{"compound": "V4Al3(100) surface", "space_group": "I4/mmm", "system": "thickness t = 6.2 Å", "method": "HSE06", "calculated band gap [eV]": 0.00}
{"compound": "TlInSe(100) surface", "space_group": "C2/m", "system": "thickness t = 16.2 Å", "method": "HSE06", "remark": "doubtful: it includes the strain energy of another functional's geometry", "E_surf [J m-2]": 0.15}